hexagonal GaO4P [P6222, #180] by GGA-PBEsol -> formation energy -2.17 eV/atom [observed: GaO4P (trigonal, P3121): formation enthalpy = -1413 kJ/mol]
orthorhombic CTi3 [Pnma, #62] by PET-OMat-S (machine-learned potential) -> formation energy -0.39 eV/atom